Cd-Ag-Al compound CdAg5Al10 in Imm2, No. 44, middle pair by PBEsol (remark: doubtful) -> density of states N(E) averaged over approximately EF ± 0.4 eV 0.369 states/eV per atom
Zr-V-Pt compound Zr2V3Pt in P6_3/mmc, No. 194 by PBEsol -> density of states N(E) averaged over approximately EF ± 0.4 eV 1.009 states/eV per atom, VRH shear modulus G 73.79 GPa, VRH-averaged elastic modulus E 195.0 GPa, single-crystal elastic constant C11 265.7 GPa, single-crystal elastic constant C12 131.3 GPa, single-crystal elastic constant C13 134.5 GPa
BaLaZn2Si2 in P-3m1 by HSE06 -> density of states N(E) averaged over approximately EF ± 0.4 eV 0.429 states/eV per atom
hafnium molybdenum nitride (HfMoN) in P4/nmm, No. 129, Zr on the Hf site (Zr_Hf), 12.5% Zr by HISS -> density of states N(E) averaged over approximately EF ± 0.4 eV 0.276 states/eV per atom
hexagonal YSi2 by r2SCAN+SOC -> density of states N(E) averaged over approximately EF ± 0.4 eV 0.506 states/eV per atom
potassium silver fluoride (K3Ag2F7) in Ccce, No. 68, Au on the Ag site (Au_Ag), 1 in 4 by PBEsol (remark: doubtful: the average over energy may be far from the value at the Fermi level itself, and can even change the other way) -> density of states N(E) averaged over approximately EF ± 0.4 eV 0.237 states/eV per atom
epsilon-Fe3C, neutral C vacancy (V_C), 24-atom cell by PBEsol -> density of states N(E) averaged over approximately EF ± 0.4 eV 0.901 states/eV per atom, spin polarisation near the Fermi level -27.75 %, total magnetization of the cell 33.53 μB, largest on-site spin moment 2.092 μB
YbBi2O4I in P4/mmm, No. 123, neutral O vacancy (V_O), 32-atom cell by HISS -> density of states N(E) averaged over approximately EF ± 0.4 eV 0.350 states/eV per atom
SiTe in P-3m1, No. 164, I on the Te site (I_Te) (site 3 of 3), 1 in 24 by LDA -> density of states N(E) averaged over approximately EF ± 0.4 eV 0.202 states/eV per atom
lithium magnesium iridium oxide (Li2MgIrO4) in P2/m, No. 10, neutral Mg vacancy (V_Mg), 32-atom cell by optB88-vdW -> density of states N(E) averaged over approximately EF ± 0.4 eV 0.416 states/eV per atom, spin polarisation near the Fermi level -20.74 %, total magnetization of the cell 4.509 μB, largest on-site spin moment 0.595 μB
La5Ge2Te in Fmmm, neutral Ge vacancy (site 1 of 2), 32-atom cell by r2SCAN+SOC -> density of states N(E) averaged over approximately EF ± 0.4 eV 1.122 states/eV per atom
Ca-Co-Ga compound CaCo2Ga3 in Cmcm, No. 63 by HSE06 -> density of states N(E) averaged over approximately EF ± 0.4 eV 0.399 states/eV per atom